Calculated properties

The removal of one surface atom as CuI(g) on I-adsorbed Cu(100) (θ = 1.0 I/nm², initially adsorbate-free surface) (1.01 nm² surface cell) was studied in r2SCAN+rVV10 (remark: not checked against measurements; an upper bound), where its removal energy (at the easiest site found, with any ligands taken from the surface) equals 4.82 eV.

Within RPBE//r2SCAN+rVV10, the removal of one surface atom as Al(g) on uncovered Al(111) surface (0.83 nm² surface cell) (remark: not checked against measurements; an upper bound) is found to have a removal energy (at the easiest site found, with any ligands taken from the surface) of 3.73 eV.

The removal of one surface atom as SiBr2(g) on initially bare Si(100), with buckled dimers (p(2×2)), after adsorbing 3.4 Br per nm² (1.18 nm² cell) was studied in HSE06//r2SCAN+rVV10 (remark: not checked against measurements; an upper bound), where its removal energy (at the easiest site found, with any ligands taken from the surface) equals 5.22 eV.

The removal of one surface atom as GeF4(g) on F adsorbed on clean Ge(100)-p(2×2) with tilted dimers, 7.8 atoms/nm² (1.28 nm² surface cell) was studied in HSE06//r2SCAN+rVV10 (remark: not checked against measurements; a rebuilt layer, which a real surface needn't reach; an upper bound), where its removal energy (at the easiest site found, with any ligands taken from the surface) equals 2.74 eV.

Within rev-vdW-DF2//r2SCAN+rVV10, the removal of one surface atom as HfCl4(g) on m-HfO2(001) with 7.6 bridging OH nm⁻², after Cl substitution of 7.6 OH nm⁻² (1.05 nm² surface cell) (remark: not checked against measurements; an upper bound) is found to have a removal energy (at the easiest site found, with any ligands taken from the surface) of 2.39 eV.

The removal of one surface atom as NH3(g) on rearranged NH2/NH-terminated amorphous Si3N4 after adsorption of 5.2 HCl/nm² (1.16 nm² surface cell) was studied in HSE06//r2SCAN+rVV10 (remark: not checked against measurements; a rebuilt layer, which a real surface needn't reach; an upper bound; one patch of a glass that a learned potential made), where its removal energy (at the easiest site found, with any ligands taken from the surface) equals 1.20 eV.

The removal of one surface atom as Mo(g) on F-adsorbed Mo(110) (θ = 7.2 F/nm², initially adsorbate-free surface) (0.84 nm² surface cell) was studied in r2SCAN+rVV10 (remark: not checked against measurements; an upper bound), where its removal energy (at the easiest site found, with any ligands taken from the surface) equals 6.56 eV.

The removal of one surface atom as TiO2(g) on O-covered TiN(100) at a coverage of 16.8 O atoms/nm², starting from the clean surface (0.71 nm² surface cell) was studied in r2SCAN+rVV10 (remark: not checked against measurements; a rebuilt layer, which a real surface needn't reach; an upper bound; the slab may be too thin), where its removal energy (at the easiest site found, with any ligands taken from the surface) equals 6.57 eV.

Within rev-vdW-DF2//r2SCAN+rVV10, the removal of one surface atom as GeCl4(g) on initially bare Si0.5Ge0.5(100), with buckled dimers (p(2×2)), after adsorbing 6.5 HCl per nm² (1.23 nm² cell) (remark: not checked against measurements; a rebuilt layer, which a real surface needn't reach; an upper bound; one random arrangement of the alloy) is found to have a removal energy (at the easiest site found, with any ligands taken from the surface) of 4.48 eV.

The removal of one surface atom as ZnBr2(g) on Br-substituted, OH-terminated amorphous InGaZnO4 (rearranged, 6.9 OH nm⁻² replaced) (1.16 nm² surface cell) was studied in HSE06//r2SCAN+rVV10 (remark: not checked against measurements; a rebuilt layer, which a real surface needn't reach; an upper bound; one patch of a glass that a learned potential made), where its removal energy (at the easiest site found, with any ligands taken from the surface) equals 1.54 eV.

Within rev-vdW-DF2//r2SCAN+rVV10, the removal of one surface atom as GaCl3(g) on GaN(0001), with OH on three in four of the top Ga atoms and H2O on the rest, after adsorbing 5.7 HCl per nm² (1.05 nm² cell) (remark: not checked against measurements; a rebuilt layer, which a real surface needn't reach; an upper bound; the polar slab has an unscreened field; the starting surface has a lower form) is found to have a removal energy (at the easiest site found, with any ligands taken from the surface) of 2.69 eV.

The removal of one surface atom as H2O(g) on (0001) face of low quartz (SiO2), initially adsorbate-free and closed by Si–O–Si linkages, with HBr adsorbed to an areal density of 2.8 nm⁻² (1.44 nm² surface cell) was studied in RPBE//r2SCAN+rVV10 (remark: not checked against measurements; a rebuilt layer, which a real surface needn't reach; an upper bound), where its removal energy (at the easiest site found, with any ligands taken from the surface) equals 2.77 eV.

The removal of one surface atom as WO3(g) on O-adsorbed W(110) (θ = 4.7 O/nm², initially adsorbate-free surface) (0.85 nm² surface cell) was studied in rev-vdW-DF2//r2SCAN+rVV10 (remark: not checked against measurements; an upper bound), where its removal energy (at the easiest site found, with any ligands taken from the surface) equals 10.68 eV.

Within r2SCAN+rVV10, the removal of one surface atom as SiF(g) on 4H-SiC(0001), with one H on each top Si atom, after adsorbing 1.0 HF per nm² (0.98 nm² surface cell) (remark: not checked against measurements; a rebuilt layer, which a real surface needn't reach; an upper bound; on the hexagonally stacked one of this polytype's two terraces) is found to have a removal energy (at the easiest site found, with any ligands taken from the surface) of 9.69 eV.

Within rev-vdW-DF2//r2SCAN+rVV10, the removal of one surface atom as H2O(g) on initially bare MgO(100), after adsorbing 11.4 HCl per nm² (1.41 nm² cell) (remark: not checked against measurements; a rebuilt layer, which a real surface needn't reach; an upper bound) is found to have a removal energy (at the easiest site found, with any ligands taken from the surface) of 1.08 eV.

Within r2SCAN+rVV10, the removal of one surface atom as H2O(g) on initially bare wurtzite ZnO(10-10), after adsorbing 17.9 H per nm² (1.34 nm² cell) (remark: not checked against measurements; a rebuilt layer, which a real surface needn't reach; an upper bound) is found to have a removal energy (at the easiest site found, with any ligands taken from the surface) of 0.73 eV.

The removal of one surface atom as Ru(g) on H-adsorbed Ru(0001) (θ = 11.9 H/nm², initially adsorbate-free surface) (0.76 nm² surface cell) was studied in RPBE//r2SCAN+rVV10 (remark: not checked against measurements; an upper bound), where its removal energy (at the easiest site found, with any ligands taken from the surface) equals 7.42 eV.